{"compound": "Pb5Sn2S4Se3", "space_group": "C2, no. 5", "system": "neutral interstitial H atom, 28-site supercell", "method": "GGA-PBEsol", "largest shift of a host atom [Å]": 0.316}
{"compound": "InAlN2", "space_group": "P3m1, no. 156", "system": "neutral interstitial Al, 36-site supercell", "method": "GGA-PBEsol", "largest shift of a host atom [Å]": 0.932}